At the rev-vdW-DF2 level, a bismuth dopant on a tin site in trigonal HfTaSnSe6 (No. 156) (1 out of 4) shows an energy of substitution of 1.01 eV.
According to r2SCAN+D3(BJ), RbLiTe (P4/nmm) (remark: doubtful) has a mh* (harmonic average over directions) of 0.805 m_e.